[HSE06] YLuLa6O2 (Pmma), 2 + 2 superlattice: calculated band gap = 0.00 eV
[MS-PBEl] BaSrAu₂Si₂ (P6̄m2, No. 187), 2/2 superlattice: density of states within about 0.4 eV of the Fermi level = 0.554 states/eV per atom